Computed values

| formula | symmetry | system | theory | remark | result |
|---|---|---|---|---|---|
| a regular Al-O bond near the interface of amorphous Al2O3 on amorphous In3GaZn2O8 | - | 0.0 Å into the amorphous Al2O3 from interface 1, total charge 0, reaction: among the atoms of Al-O + HF, a step that breaks Zn-O, Zn-O, O-H, O-Al and Al-O and forms Ga-O, Zn-O, Zn-O, Zn-O, O-H and Al-O | HSE06 | one path at one site in one model; a more direct path may be much lower; may include a change elsewhere in the stack; not checked against measurements | apparent reaction barrier measured from the isolated neutral site and gaseous HF 0.72 eV |
| hexagonal Ru | P6₃/mmc | under uniaxial tension along [0001], all other stress components relaxed | r2SCAN | - | stiffness of the softest long-wavelength acoustic mode at a tensile strain of 5% 145.3 GPa |